Q: What does r2SCAN + T-matrix and Boltzmann transport give for a vacancy on the O sublattice of monoclinic zirconia (threefold O site, neutral, averaged over directions) (remark: this method missed its lab check; the change in the bonds probably reaches beyond the atoms calculated; the host's anharmonic force constants fit less well than usual; a lower structure may have been missed; this charge state may not be the stable one)?
A: The number density of defects degrading the 300 K lattice thermal conductivity by 10% is 9.3e+19 cm^-3.

Task: estimate the RPBE on r2SCAN geometries result for Li incorporated on the Al sublattice (LiAl) in purple plague (Fm-3m, No. 225) (remark: not checked against measurements).
Answer: Li impurity formation energy, referenced to bulk Li and bulk Al -0.02 eV

Task: estimate the r2SCAN result for an O vacancy defect paired with a Si-on-Hf antisite defect (VO–SiHf) in hafnium silicate (I41/amd, No. 141) (charge -2) (remark: such values missed their lab check).
Answer: initial-state O 1s BE shift vs. pristine bulk (one atom, 3.0 Å from defect center) -0.25 eV, initial-state O 1s BE shift vs. pristine bulk (one atom, 3.3 Å from defect center) -0.46 eV, initial-state ΔEB(O 1s), defective minus perfect crystal, for a single atom 3.5 Å from the defect centre (lower signed value of 2 site types there) -0.86 eV, initial-state chemical shift of the oxygen 1s binding energy, referenced to the perfect lattice, for the atom with the higher value of 2 distinct kinds lying 3.5 Å from the centre of the defect -0.47 eV, initial-state O 1s BE shift vs. pristine bulk (one atom, 3.6 Å from defect center) -0.84 eV and initial-state O 1s BE shift vs. pristine bulk (one atom, 3.7 Å from defect center) -0.97 eV

Q: What does PBE0-D4//rev-vdW-DF2 give for solid Cr(C7H5F3)(C7H5N) (C7H5F3 has SMILES FC(F)(F)c1ccccc1, C7H5N has SMILES N#Cc1ccccc1) (molecular crystal, space group P21/c, 4 formula units per primitive cell) (remark: the same calculation in rev-vdW-DF2 missed its lab check on differences between like compounds)?
A: The sublimation energy at 0 K without ZPE is 102.2 kJ mol⁻¹, the heat of sublimation at 298 K is 96.8 kJ mol⁻¹ and the D4 dispersion contribution to the static sublimation energy is 92.9 kJ mol⁻¹.

Task: estimate the ωB97M-V/C-PCM//B3LYP-D4 result for Si–N bond cleavage in SiF3-N(CH3)2 (a cluster model of SiCN) by H3PO4 in aqueous solution (3 further explicit waters, etchant at 1 mol/L, associative path) (remark: this method missed its lab check; the change with temperature is unreliable; another path, with a much lower barrier, may be taken instead; rough, as its top isn't a saddle; ωB97M-V's Si-N barriers are far below those from measured etch rates).
Answer: lg(k/s⁻¹) per bond from Eyring theory at 80 °C and c(etchant) = 1 mol/L 2.5 and lg(k/s⁻¹) per bond from Eyring theory at 160 °C and c(etchant) = 1 mol/L 4.7

Task: estimate the ωB97M-V//r2SCAN+rVV10 result for the reaction ZrBr3* + F* + SiBr4(g) → ZrBr4* + SiFBr3(g) at a top Zr atom (originally bonded to 6 F) on glassy ZrF4 (1.39 nm² cell) (remark: not checked against measurements; a state may be metastable; one site of one small amorphous model).
Answer: reaction energy of the ligand's uptake 0.22 eV

Task: estimate the PBEsol ΔSCF on r2SCAN+rVV10 geometries result for a Cl atom (in Cl2MoO; bonded to Mo, and to Si of the surface) of reacted MoOCl4 (split into Cl2MoO (on Co and Si), Cl (on Si) and Cl (on Co and Si)) on bare CoSi2(111), ending in a Si-Co-Si trilayer (coverage 0.91 per nm²) (remark: its lab check passed, but had no case like this; other products may be lower).
Answer: Cl 2p3/2 core-level binding energy (CLBE, Fermi-level reference, aligned to one measured peak) 198.50 eV

Task: estimate the HSE06 result for Fe on Mo's site in 2H-MoSe2 (P63/mmc).
Answer: shortest Fe–Se separation, defect charge -4 2.49 Å and displacement of Fe from the lattice site in charge state -4 0.06 Å

Task: estimate the optB88-vdW//rev-vdW-DF2 result for adsorbed NO on the Si/Ti-terminated (0001) surface of Ti5Si3 (1.44 nm² cell) (remark: not checked against measurements; the surface itself rearranges; at best metastable in rev-vdW-DF2; the program warned about an electronic state).
Answer: E_ads per adsorbate at 8.3 nm⁻² (average, negative = bound) -2.86 eV

Task: estimate the DD-r2SCAN result for Mg on Ti's site in rutile TiO2 (P42/mnm) (net spin 1 μB at charge -1 and 0 μB at charge -2) (remark: one charge is never the lowest (negative U); depends on the cell's size; from an extrapolated curve; such barriers missed their lab check, and real ones can be far lower).
Answer: Marcus barrier for electron capture in charge state -1 0.54 eV

Task: estimate the r2SCAN on r2SCAN+rVV10 geometries result for a C atom (in C5O5W; bonded to O and W, and to 2 Ru of the surface) of the adsorbed product of the step W(CO)6 → W(CO)5* + CO* on bare Ru(0001) (coverage 0.99 per nm²) (remark: the product may have lower forms).
Answer: C Bader charge (ground state) 0.45 e, Q_Bader of C (final state, incl. core-hole charge) -0.22 e and adsorbate Bader electron gain in the core-hole state (overstates charge transfer) 1.07

Q: What does r2SCAN give for a free-standing [110] nanowire (d = 0.99 nm) of Os2Al3 (I4/mmm, No. 139) (25 atoms per repeat, as Al15Os10)?
A: The N_broken/N_bulk for bonds no longer than 3.2 Å in the ideal cut is 27 % and the fraction of atoms with CN < CN_bulk in the ideal bulk-truncated structure is 76 %.

Task: estimate the r2SCAN result for an In atom (bonded to 4 O and 1 H; to 5 O without the defect; 2.14 Å from the defect) at an O vacancy holding two H (charge +2; as one H on metal and a hydroxyl; the missing O was bonded to 3 In; nearest metals In at 2.1 Å, In at 2.1 Å, In at 2.2 Å, In at 3.0 Å and In at 3.5 Å) in non-crystalline In–Ga–Zn oxide with [In]:[Ga]:[Zn] = 4:1:1 (remark: not checked against measurements; a learned potential made the glass; the structure isn't a minimum in HSE06; without the cell's charged background, about 0.2 eV higher per unit of positive charge; with the core hole its sign may differ).
Answer: ΔEB(In 1s, initial state) with respect to the pristine-film In average 0.67 eV and initial-state In 1s core-level binding energy shift relative to the same atom in the defect-free structure 0.64 eV

Q: What does PBEsol at r2SCAN's lattice give for Ta incorporated on the Hf sublattice paired with N incorporated on the O sublattice (TaHf–NO) in ordered Hf0.5Zr0.5O2 (Pc, No. 7) (polar orthorhombic phase, Hf and Zr in alternate (001) planes, charge -2, at a 4-fold site of O, C1 symmetry, atom: the defect's N, with 1 Ta, 2 Zr, 1 Hf and 4 O as neighbours)?
A: The Einstein frequency along the stiffest axis (all other atoms fixed) is 678 1/cm.

Task: estimate the HSE06 result for P incorporated on the Si sublattice (PSi) in sinoite (disilicon dinitride oxide) (net spin 0 μB at charge -1 and 1 μB at charge -2) (remark: it has rearranged away from the named sites; one charge is never the lowest (negative U); such values missed their lab check).
Answer: relaxation energy in charge state -1, from the equilibrium geometry of charge state -2 2.46 eV, Huang–Rhys factor in charge state -1, starting from the geometry of charge state -2 41, effective phonon frequency ħΩ for charge state -1 in the -1/-2 configuration coordinate diagram 57 meV, effective phonon frequency ħΩ for charge state -2 in the -1/-2 configuration coordinate diagram 26 meV and emission linewidth at 0 K for hole capture by the -2 charge state 0.58 eV

Q: What does DD-PBE0 on HSE06 geometries give for Nb incorporated on the Ga sublattice (NbGa) in gallium nitride (charge +1, spin 1/2, about C1 symmetry, nucleus: Ga with 4 N at 1.93 to 1.97 Å, 3.18 Å from the atom with the most spin) (remark: the isotropic part lacks core polarization)?
A: The ⁶⁹Ga isotropic hyperfine coupling is 113 MHz and the ⁶⁹Ga anisotropic hyperfine parameter b (A∥ = a + 2b) is 3.62 MHz.